PET-MAD-S 1.6 (machine-learned potential) predicts that Ag<sub>2</sub>Na<sub>3</sub>F<sub>5</sub> in No. 71 ([001] axis strained uniaxially by +2%) has an energy relative to the unstrained cell of 0.743 meV/atom and a uniaxial stress, positive in tension of 0.887 GPa.